DFT results

HSE predicts that the (100) surface of Mg2CdZn2Te5 (space group I-4m2, no. 119) (slab thickness = 8.9 Å) has a mean distance to the nearest neighbour of 2.681 Å, a distance between the film's outermost nuclei of 7.207 Å and a shortest distance between two atoms of 2.612 Å.
HSE06+D3 predicts that a two-dimensional crystal of ZrSnS2Se2 (space group C2/m, no. 12) (2 layers thick) has a mean distance to the nearest neighbour of 2.601 Å, a height between the outermost atoms of 9.452 Å and a mean spacing of the layers of 6.253 Å.
r²SCAN gives the (10-10) surface of Hf6CuAs2 (space group P-62m, no. 189) (slab thickness = 19.0 Å) a mean distance to the nearest neighbour of 2.714 Å, a distance between the film's outermost nuclei of 17.46 Å and a shortest distance between two atoms of 2.582 Å.
HSE predicts that the (100) surface of RbNaS (space group P4/nmm, no. 129) (slab thickness = 9.3 Å) has a mean distance to the nearest neighbour of 2.882 Å, a distance between the film's outermost nuclei of 7.032 Å and a shortest distance between two atoms of 2.660 Å.